Calculated properties

crystal  space group  case  functional  remark  result
Ge13 Si1 Sn2  P3m1  neutral Si-on-Ge antisite (SiGe) (site 12 of 13), 48-atom cell  B1WC  doubtful  calculated energy separation between the highest filled and lowest empty states 0.110 eV
Nb2 O11 Sr1 V2  Cm  Zr-for-vanadium substitution (Zr(V)) (site 1 of 2), 1 in 4  DD-PBE0  -  calculated energy separation between the highest filled and lowest empty states 2.338 eV; total magnetic moment per cell 1 Bohr magnetons; maximum local spin moment 0.444 Bohr magnetons
Ba2UMnO6  Fm-3m  -  HSE06  -  calculated energy separation between the highest filled and lowest empty states 1.782 eV; maximum local spin moment 4.070 Bohr magnetons
chalcopyrite silver aluminum sulfide  I-42d  Sn-for-Ag substitution (SnAg), 1 in 8  HSE06  -  calculated energy separation between the highest filled and lowest empty states 0.000 eV
Cu3PSe4  Pmn21  Pb substituting for P, 1 in 4  PBEsol  -  calculated energy separation between the highest filled and lowest empty states 0.000 eV
Ba2SeTe  P4/mmm  neutral Te vacancy, 32-atom cell  r2SCAN+rVV10  -  calculated energy separation between the highest filled and lowest empty states 0.000 eV
RuAl2  Fddd  Na substituting for Al, 3.12% Na  r2SCAN  -  calculated energy separation between the highest filled and lowest empty states 0.000 eV
Hg7 Se2 Te5  Cm  S-for-Se substitution (SSe) (site 1 of 2), 1 in 6  HSE06  -  calculated energy separation between the highest filled and lowest empty states 0.064 eV
In1 La1 Pd6  P4/mmm  -  HSE06  -  calculated energy separation between the highest filled and lowest empty states 0.000 eV
As1 Nb4 P3  Pc  neutral P-on-As antisite (PAs), 32-atom cell  HSEsol+SOC  doubtful  calculated energy separation between the highest filled and lowest empty states 0.315 eV
Al1 Ba1  R-3m  Ga-for-Al substitution (GaAl), 1 in 14  r2SCAN  -  calculated energy separation between the highest filled and lowest empty states 0.000 eV
Al3 In1 P2 Sb2  R3m  Sn-for-Sb substitution (SnSb) (next to 4 Al), 1 in 8  HSE06  -  calculated energy separation between the highest filled and lowest empty states 0.000 eV
Hg6 Mg1 Te7  Cm  neutral native Hg interstitial (Hg(i)), 42-atom cell  optPBE-vdW  -  calculated energy separation between the highest filled and lowest empty states 0.000 eV
Cu1 F6 Y1  R-3  -  DD-PBE0  -  calculated energy separation between the highest filled and lowest empty states 5.837 eV; maximum local spin moment 1.388 Bohr magnetons
RbKSn2Bi2  P3m1  neutral Bi interstitial, 24-atom cell  HSE06  -  calculated energy separation between the highest filled and lowest empty states 0.000 eV
Cs1 Hg1 Li1 Se2  I-4m2  Co-for-Li substitution (CoLi), 1 in 5  PBEsol  -  calculated energy separation between the highest filled and lowest empty states 0.000 eV